Simulation summary

compound & space group & case & method & remark & result \\
\hline
Cr-Ir compound CrIr$_5$ & Amm2 & neutral Cr vacancy (V$_{\mathrm{Cr}}$), cell size N$_{atoms}$ = 36 & mBEEF & - & D(E) averaged from about 0.4 eV below to about 0.4 eV above E$_F$ 0.920 states/eV per atom \\
GeSiC & P1 & As substituting for Ge (site 3 of 4), 1 in 8 & r2SCAN meta-GGA & - & D(E) averaged from about 0.4 eV below to about 0.4 eV above E$_F$ 0.165 states/eV per atom \\
BaCuBi & P-6m2 & Cd substituting for Cu, 1 in 8 & DFT (PBEsol) & - & D(E) averaged from about 0.4 eV below to about 0.4 eV above E$_F$ 0.405 states/eV per atom \\
VF3 & Pm-3m & neutral H interstitial, 32-atom cell & r2SCAN meta-GGA & doubtful & D(E) averaged from about 0.4 eV below to about 0.4 eV above E$_F$ 0.589 states/eV per atom; spin polarisation in the vicinity of the Fermi level 100 %; net spin magnetic moment per cell 15 μB \\
Pt7Cu5 & Pmm2 & neutral H interstitial, 36-atom cell & MGGAC & - & D(E) averaged from about 0.4 eV below to about 0.4 eV above E$_F$ 0.621 states/eV per atom \\
zirconium iridium platinum silicide Zr$_2$Ir$_3$PtSi$_4$ & C222 & Zr-site Ti (Ti$_{\mathrm{Zr}}$), 1 in every 6 substituted & r2SCAN meta-GGA & - & D(E) averaged from about 0.4 eV below to about 0.4 eV above E$_F$ 0.379 states/eV per atom \\
Nb-Cr-Mo compound Nb$_2$CrMo$_3$ & R$\bar{3}$m & - & r2SCAN meta-GGA & - & D(E) averaged from about 0.4 eV below to about 0.4 eV above E$_F$ 1.021 states/eV per atom; formation energy referenced to the Fd$\bar{3}$m phases of NbCr$_2$ and NbMo$_2$ 17.32 meV atom⁻¹ \\
Mo-Ir compound MoIr$_3$ & P6$_3$/mmc & Mo-site Y (Y$_{\mathrm{Mo}}$), 1 in every 6 substituted & MS-PBEl & - & D(E) averaged from about 0.4 eV below to about 0.4 eV above E$_F$ 0.513 states/eV per atom \\